Calculated properties

According to HSE06 on r²SCAN geometries, an In atom (bonded to 5 O at 2.10 to 2.20 Å) in a-InGaZnO₄ (quenched structure 2, no defects) (remark: such values missed their lab check, which had only other elements; a learned potential made the glass) has a quadrupole coupling C_Q of ¹¹⁵In of 199 MHz.